| formula | symmetry | theory | rigidity modulus [GPa] | elastic modulus (E) [GPa] |
|---|---|---|---|---|
| PS4Zr3 | R-3m | DFT-r2SCAN | 22 | 54 |
| RbSc3O5 | Cmcm | DFT-r2SCAN | 32.9 | 87.9 |
| Ba4Mn4CrO3(PO4)(P2O7)3 | P1 | r2SCAN+U | 26 | 68 |
| Na13Se20Ta3W2 | Cc | r2SCAN+rVV10 | 7 | 19 |
| RhSbSn | F-43m | DFT-r2SCAN | 17 | 48 |
| Li2ZnSnSe2S2 | Pc | DFT-r2SCAN | 18 | 47 |
| C14Cs2Te3 | P-1 | r2SCAN+rVV10 | 38 | 93 |
| Cu3Sb | I-43d | DFT-r2SCAN | 22 | 62 |
| C3N3Ta5 | C2/m | DFT-PBEsol | 169 | 422 |
| AlO3Rb3 | P21/c | DFT-r2SCAN | 11 | 29 |
| HfSiTa | P-62m | DFT-r2SCAN | 82 | 212 |
| Ti2CuHg | P4mm | DFT-r2SCAN | 53 | 139 |
| N16Ta3Ti13 | Pm-3m | DFT-r2SCAN | 188 | 468 |
| Ta3W2Ni4 | P4/mmm | DFT-r2SCAN | 106 | 278 |
| AsFe9Ge2 | P63/mmc | DFT-r2SCAN | 53 | 140 |
| CuGa2O3(OH) | P1 | r2SCAN+D4 | 23 | 62 |